Calculated properties

interstitially incorporated Ti in amorphous HfSiO<sub>4</sub>, +4 charge state, Fermi level at the middle of the gap, averaged over supercells using the most stable site in each; r2SCAN+rVV10 on r2SCAN geometries (remark: not checked against measurements; a learned potential made the glass); solution energy (against bulk Ti) -1.51 eV; solution energy (against a free Ti atom) -6.39 eV
Al<sub>3</sub>Sc (Pm-3m), Re at the Al position, chemical potentials bounded by the elemental phases or spontaneous vacancy formation, competing compounds not considered; RPBE on r2SCAN geometries (remark: not checked against measurements); solution energy (Al-rich, Re from bulk Re) 0.51 eV; solution energy (Sc-rich, Re from bulk Re) -0.07 eV
V<sub>2</sub>N (P-31m), Hf at the vanadium position, chemical potentials bounded by the elemental phases or spontaneous vacancy formation, competing compounds not considered; RPBE on r2SCAN geometries (remark: not checked against measurements); solution energy (V-rich, Hf from bulk Hf) 0.38 eV; solution energy (N-rich, Hf from bulk Hf) -0.90 eV
Ta4N3 (I4/mmm), Cu on Ta's site, vacancy-ordered rock-salt structure, the lowest of the inequivalent sites; optB86b-vdW on r2SCAN geometries (remark: not checked against measurements); solution energy (against bulk Cu and bulk Ta) 1.82 eV